Simulation summary

## Te4Zr5 in I4/m, uniaxial [100] strain of +3%
MS-PBEl results
density of states within about 0.2 eV of the Fermi energy: 0.623 states/eV per atom

## Al2Nb3 in P4/mbm, 10 GPa
LDA results
density of states within about 0.2 eV of the Fermi energy: 0.376 states/eV per atom

## GePdPtSi in Pm
LDA results
density of states within about 0.2 eV of the Fermi energy: 0.263 states/eV per atom

## Ta2Ti2W3 in R-3m
r2SCAN results
density of states within about 0.2 eV of the Fermi energy: 1.123 states/eV per atom
modulus of rigidity (Hill average): 67.59 GPa
modulus of elasticity (Hill average): 183.5 GPa
elastic modulus C11: 309.6 GPa
elastic modulus C12: 154.7 GPa
elastic modulus C13: 171.9 GPa

## MnNb8 in Fmmm, 4 GPa
PBEsol results
density of states within about 0.2 eV of the Fermi energy: 1.091 states/eV per atom

## Ag3AlCuTi in Amm2
r2SCAN results
density of states within about 0.2 eV of the Fermi energy: 0.351 states/eV per atom

## Ge2MoSi4Ti2 in C222, +1.5% (100) biaxial strain
PBEsol results
density of states within about 0.2 eV of the Fermi energy: 0.319 states/eV per atom
strain energy: 7.917 meV atom⁻¹
avg. in-plane stress (+ = tension): 5.796 GPa

## BiSb3Y4 in Cmmm
r2SCAN results
density of states within about 0.2 eV of the Fermi energy: 0.111 states/eV per atom

## Br6HPd in C2/m
r2SCAN+D3(BJ) results
density of states within about 0.2 eV of the Fermi energy: 0.679 states/eV per atom

## AuC2HgTa4 in P-6m2, at the lattice parameters of Hf4AuHgC2
MS-B86bl results
density of states within about 0.2 eV of the Fermi energy: 0.399 states/eV per atom

## Mn2AlZn in P4/mmm
WC results
density of states within about 0.2 eV of the Fermi energy: 0.590 states/eV per atom
mean Fermi speed: 3.676 10⁵ m/s
degree of spin polarisation around E_F: -38.95 %
maximum atom-resolved spin moment: 2.712 μB

## hexagonal cerous oxide, -3% (11-20) biaxial strain
r2SCAN results
density of states within about 0.2 eV of the Fermi energy: 1.249 states/eV per atom
degree of spin polarisation around E_F: 99.85 %
maximum atom-resolved spin moment: 0.925 μB

## AlGa6Mg in P4/mmm, 10 GPa
r2SCAN+rVV10 results
density of states within about 0.2 eV of the Fermi energy: 0.322 states/eV per atom

## Co5Pd3 in Pmm2
BEEF-vdW results
density of states within about 0.2 eV of the Fermi energy: 0.862 states/eV per atom
degree of spin polarisation around E_F: -70.93 %
maximum atom-resolved spin moment: 1.875 μB

## Co3Ge in P63/mmc
vdW-DF-cx results
density of states within about 0.2 eV of the Fermi energy: 1.613 states/eV per atom
degree of spin polarisation around E_F: -70.84 %
maximum atom-resolved spin moment: 1.076 μB

## AgV7 in Im-3m
LDA results
density of states within about 0.2 eV of the Fermi energy: 1.267 states/eV per atom